formula & space group & method & bulk elastic modulus [GPa] & observed \\
\hline
B2 MgRh & - & PET-OMAD-S (machine-learned potential) & 122 & - \\
orthorhombic titanium iron oxide TiFeO$_3$ & No. 38 & PBEsol & 170 & TiFeO3 (ilmenite, R-3): bulk modulus 177 GPa (isothermal, K' fixed at 4, high-pressure X-ray diffraction) \\
cubic BaMgZn$_2$ intermetallic & No. 225 & PBEsol & 35 & - \\
trigonal titanium tantalum aluminum carbide Ti$_2$TaAlC$_2$ & No. 156 & PBEsol & 184 & - \\
orthorhombic NiCuAl intermetallic & No. 38 & SevenNet-l3i5 (machine-learned potential) & 120 & - \\
cubic AsSiW$_6$ & No. 200 & PET-MAD-S 1.6 (machine-learned potential) & 242 & - \\
monoclinic cesium potassium lithium phosphide Cs$_3$KLi$_2$P$_2$ & No. 6 & PET-OMat-S+D3(BJ) (machine-learned potential) & 16 & - \\
cubic NaCdBi intermetallic & No. 216 & PET-MAD-S 1.6 (machine-learned potential) & 33 & - \\
rhombohedral titanium iridium oxide TiIr$_3$O$_8$ & No. 148 & PET-MAD-S 1.6 (machine-learned potential) & 272 & - \\
tetragonal CdHg$_4$Se$_2$Te$_3$ & No. 119 & PBEsol & 45 & - \\
Bi3SbP4S4 & P1 & PET-MAD-S 1.6+D3(BJ) (machine-learned potential) & 18 & - \\
trigonal titanium niobium nitride Ti$_5$NbN$_6$ & No. 164 & SevenNet-l3i5 (machine-learned potential) & 283 & - \\